Computed values

[SevenNet-l3i5 (machine-learned potential)] Sr₄Ca₄SiGe₃ in I4mm: shear modulus (Hill average) = 13.23 GPa, Young's modulus (Hill average) = 34.84 GPa, highest zone-centre vibration of the computed cell = 227.3 cm⁻¹, energy of mixing from SrCaGe and SrCaSi in the P4/nmm structure = 0.091 meV/atom, Poisson's ratio (Hill average) = 0.317, longitudinal speed of sound in a polycrystal = 3.886 km/s
[DFT-r2SCAN] gamma-MoC in P-6m2, Si substituting for C, 1 in 18: substitution energy = 2.78 eV
[DFT-r2SCAN] LaIrGe₂, slab cut parallel to the (001) plane, approx. thickness 9 Å, Pt instead of the outermost Ir: density of states within about 0.2 eV of the Fermi level = 0.415 states/eV per atom
[DFT-HSE06] Zr₄BN₂ in P2₁/m, As substituting for N, 1/8 substitution: substitution energy = 3.26 eV
[r2SCAN+rVV10] Sn₃Si₅C₆Ge₂ in R3m, N substituting for C (site 3 of 6), 16.7% N-doped: density of states within about 0.4 eV of the Fermi level = 0.202 states/eV per atom
[DFT-HSE06] Zr₄InN₂ in Cmcm: density of states within about 0.4 eV of the Fermi level = 0.302 states/eV per atom
[MACE-MPA-0 (machine-learned potential)] Sn3Ge4SeTe6 in R3m, P substituting for Se, 1 in 4: substitution energy = 1.05 eV
[PET-MAD-S 1.6 (machine-learned potential)] AuCuSn₂ in R3̄: shear modulus (Hill average) = 24.14 GPa, Young's modulus (Hill average) = 65.97 GPa, elastic constant C11 = 107.5 GPa, elastic constant C12 = 77.27 GPa, elastic constant C13 = 55.75 GPa, elastic constant C33 = 149.7 GPa
[DFT-HSE06] (101)-oriented Mg₂GeSe₄ surface in I4̄2m, slab thickness = 10.5 Å: ionization energy = 6.79 eV
[DFT-r2SCAN] CrGaF₄ in C2/c: largest spin moment on one atom = 2.553 μB
[DFT-r2SCAN] TiNiAl₅ in P4/mmm, Zn substituting for Ni, 1/4 substitution: density of states within about 0.4 eV of the Fermi level = 0.468 states/eV per atom
[vdW-DF-cx] NbFeSe2 in P21/c, Ru substituting for Fe, 1 in 8: density of states within about 0.4 eV of the Fermi level = 0.571 states/eV per atom, spin polarisation near the Fermi level = -16.33 %, net spin moment of the cell = 13.4 μB, largest spin moment on one atom = 2.361 μB
[PBEsol+SOC] (110)-oriented CoPt₃ surface in Pmmm, slab thickness = 8.8 Å: calculated band gap = 0.00 eV
[DFT-HSE06] UCu2Ge2 in I4/mmm: density of states within about 0.2 eV of the Fermi level = 0.271 states/eV per atom, spin polarisation near the Fermi level = 44.60 %, largest spin moment on one atom = 2.493 μB; vs observed: ordered moment 1.6 μB (ThCr2Si2 type, for U)
[DFT-r2SCAN] Ca₂Pt₃NiSi₄ in P4̄m2, neutral Si vacancy (site 2 of 3), 30-atom host supercell: mean outward shift of the defect site's first shell of neighbours = 0.018 Å, largest shift of a host atom = 0.069 Å
[DFT-r2SCAN] (110)-oriented VMnRuCo surface in F4̄3m, slab thickness = 8.2 Å (remark: doubtful): density of states within about 0.2 eV of the Fermi level = 0.670 states/eV per atom, spin polarisation near the Fermi level = -22.41 %, largest spin moment on one atom = 3.988 μB
[rev-vdW-DF2] GeSb₂Te₄ in R3m, Co substituting for Ge, 1/4 substitution: substitution energy = 1.24 eV
[PBEsol+DMFT] ZrMnGe, slab cut parallel to the (001) plane, thickness ≈ 14 Å, indices referred to the ordered cell: largest lasting moment of a d shell in the paramagnet = 1.128 μB, largest instantaneous moment of a d shell = 2.235 μB, mass enhancement of the quasiparticles = 2.279
[EAM (force field)] Co3Pd3Ni in R3m: bulk modulus = 174 GPa
[BEEF-vdW] (311)-oriented fluorite-type PtAl₂ surface in Fm3̄m, slab thickness = 10.7 Å: work function = 4.56 eV
[DFT-r2SCAN] Ba₂Au₃ in Cmcm: formation energy = -0.81 eV/atom
[DFT-r2SCAN] Sr₆Cd₄GeP₇ in P1, middle impurity pair: shortest distance between the two Ge atoms = 4.302 Å
[DFT-r2SCAN] CaIr₂Ge₂ in I4/mmm, neutral Ge vacancy, 25-atom host supercell: density of states within about 0.4 eV of the Fermi level = 0.404 states/eV per atom
[DFT-HSE06] LaFeSi₂ in Cmcm: density of states within about 0.4 eV of the Fermi level = 0.362 states/eV per atom